Simulation summary

| compound | case | theory | remark | result |
|---|---|---|---|---|
| hydroxyl-covered monoclinic ZrO2(-111) with a bridging OH density of 4.5 × 10¹⁴ cm⁻² | C atom (bonded to 3 H and Si; one of 6 alike) of intact adsorbed SiMe3(NHSiMe3), surface concentration Γ = 0.75 nm⁻² | PBEsol ΔSCF on r2SCAN+rVV10 geometries | not checked against measurements; a bond of the surface opens | core-level C 1s binding-energy shift (relative to C bonded to 3 H and Si in gaseous SiMe3(NHSiMe3)) -0.43 eV |
| AlH(CH3)2* dissociation to AlH(CH3)* and CH3* on Al–Ni-terminated NiAl(110) with an adlayer of 12.8 Al atoms nm⁻² | slab area 0.94 × 10⁻¹⁴ cm² per cell | rev-vdW-DF2 | this method puts whole depositions too far uphill; an adsorbed state may be short-lived; the surface itself rearranges | reaction energy E_rxn, non-interacting separate adsorbates 0.04 eV |
| aqueous half-reaction [Pt(OH)2(H2O)4]²⁺ + 2 e⁻ ⇌ [Pt(OH)2(H2O)2] + 2 H2O | - | ωB97M-V/SMD//B3LYP-D4 with 12 explicit outer waters plus a DLPNO-CCSD(T) correction found without them | the method's mean absolute error on like measurements is 0.09 V | standard reduction potential vs. SHE 0.83 V |
| monoclinic (P21/c) HfO2 with Sr on 3.12% of the cation sites and compensating vacancies on 1.56% of the O sites | clamped to the polar phase's (001) plane at +3% biaxial strain, in its own lowest orientation, one quasi-random Hf31SrO63 cell | r2SCAN+rVV10 | - | mean net Bader charge of Sr 1.59 e; mean net Bader charge of Hf 2.72 e; mean net Bader charge of O -1.36 e |
| Mo_Zr in a-ZrB2 | averaged over the different sites | PBEsol on r2SCAN geometries | not checked against measurements; a learned potential made the glass; the electronic state varies in some hops; sites were chosen for an easy hop of the host's atom | migration barrier into a neighboring Zr vacancy 2.35 eV; vacancy-mechanism activation energy referenced to Zr self-diffusion, ΔEm − Eb with Eb positive for attraction 0.92 eV |
| gaseous IF | name: iodine monofluoride | binary-encounter-Bethe (BEB) theory on Hartree-Fock orbitals with an ωB97M-V threshold | not checked against measurements | total cross section for ionization by electron impact at 100 eV 5.56 Å²; total cross section for ionization by electron impact at 200 eV 4.38 Å²; total cross section for ionization by electron impact at 500 eV 2.58 Å²; total cross section for ionization by electron impact at 1000 eV 1.57 Å² |
| reaction Mo((CH3)3CN)2(N(CH3)2)2(g) + 6 N2H4(g) → Mo(s) + 12 HCN(g) + 21 H2(g) + 2 N2(g) | - | rev-vdW-DF2 | this method missed its lab check, putting depositions too far uphill | ZPE-uncorrected reaction energy (electronic energies only) 20.00 eV; Gibbs free energy change at 200 °C for gaseous reactants and products each at 1 bar -3.58 eV; Gibbs free energy change at 300 °C for gaseous reactants and products each at 1 bar -7.36 eV; Gibbs free energy change at 400 °C for gaseous reactants and products each at 1 bar -11.20 eV |
| isolated neutral Te–I atom pair | lowest electronic state found, relative to the separated-atom limit | scalar-relativistic ωB97M-V | not checked against measurements | interaction energy at a separation of 2.4 Å -1.533 eV |
| a-HfO2 with a surface OH coverage of 6.7 per nm² | reaction [C4H9S]* + Hf(OtBu)4 → OtBu* + [C4H9S]Hf(OtBu)3 (Hf(OtBu)4 = tetrakis(tert-butoxo)hafnium) at a full inhibitor layer of butanethiol (bound by BuSH + OH* → C4H9S* + H2O; 3.3 per nm²), 1.19 nm² of surface per supercell | r2SCAN+rVV10 | not checked against measurements; one patch of a glass that a learned potential made | ΔE_rxn (separated reactants → adsorbed products) -0.53 eV |
| CHCHCC on Al/Co-terminated CoAl(110) | - | rev-vdW-DF2 | - | net atoms-in-molecules (AIM) charge of the adsorbate -1.50 e; work function change upon adsorption at one adsorbate per 0.91 nm² -0.29 eV; highest adsorbate normal-mode frequency (harmonic approximation) 3016 cm⁻¹ |
| thermal ALD of Ru on Ru(0001) from Ru(C6H6)(chd), then O3 | doses: 10 Pa for 2 s then 100 Pa for 10 s, with 5 s purges, chd: 1,3-cyclohexadiene | a mean-field microkinetic model on rev-vdW-DF2 (worse than guessing on published processes) | this model missed its lab check; depends on steps whose barriers are unknown; the model has no sink for the precursor's carbon, so any that stays limits growth; no growth of Ru, with solid RuO2 favoured; that may be false, as this functional puts deposition too far uphill | net growth per cycle (GPC) of Ru at 100 °C 0.00 atoms/nm²; net growth per cycle (GPC) of Ru at 200 °C 0.00 atoms/nm² |
| a-InGaZnO4 obtained at a quenching rate of 270 K ps⁻¹ | Ga atom (bonded to 4 O; 3.49 Å from the defect) at an O vacancy (charge 0; the missing O was bonded to 2 In, 1 Ga and 1 Zn; nearest metals Zn at 1.8 Å, In at 1.9 Å, In at 2.7 Å, Ga at 3.3 Å and Ga at 3.5 Å) | r2SCAN | such values missed their lab check; a learned potential made the glass; includes a lasting rearrangement of the glass | ⁷¹Ga NMR quadrupolar coupling parameter C_Q 21.7 MHz; electric field gradient asymmetry parameter 0.16 |
| interstitial H near the interfaces of Hf0.5Zr0.5O2 on an interfacial SiO2 layer on Si(001) | 2.8 Å into the amorphous SiO2 from interface 3, the second interface of SiO2 with Hf0.5Zr0.5O2, bonded to 1 O at charge +1, bonded to 1 Hf at charge -1 | HSE06 | one site in one model | total spin magnetization in charge state -1 0.00 Bohr magnetons; distance from the H atom to its nearest bonded neighbor, Hf, in the -1 charge state 1.864 Å; partial charge of the hydrogen atom from intrinsic atomic orbitals, charge state -1 -0.36 e |
| polar orthorhombic (Pca21) Hf0.75Zr0.25O2 | stress-free, one quasi-random Hf24Zr8O64 cell, uniform polarization reversal with oxygen crossing the cation planes, through Pbcm | r2SCAN+rVV10 | - | mean anion displacement relative to the cations 0.691 Å; path-averaged effective charge of an anion -2.04 e |
| amorphous oxide of Ga and Zn in the atomic ratio 1:1 | O atom (neighbours Ga at 1.81 Å (which has 4 O), Ga at 1.82 Å (3 O), Zn at 2.00 Å (5 O); 3.13 Å from the defect) at an O vacancy (charge +1; the missing O was bonded to 2 Ga and 1 Zn; nearest metals Ga at 1.9 Å, Zn at 2.2 Å, Ga at 2.9 Å, Ga at 3.0 Å and Ga at 3.6 Å) | HSE06 on r2SCAN geometries | a learned potential made the glass; this form is never the stable one in HSE06 | spin-up minus spin-down s-electron count in the atomic PAW sphere 0.005 electrons; np↑ − np↓ within the atomic PAW sphere 0.085 electrons |
| an isolated pair of neutral Br and Ru atoms | lowest electronic state found, positive if the Ru end is positive | scalar-relativistic r2SCAN | - | net electric dipole at a pair distance of 0.3 Å -1.93 D; net electric dipole at a pair distance of 0.35 Å -2.16 D; net electric dipole at a pair distance of 0.4 Å 2.64 D; net electric dipole at a pair distance of 0.45 Å -0.26 D; net electric dipole at a pair distance of 0.5 Å -1.66 D; net electric dipole at a pair distance of 0.6 Å -1.67 D |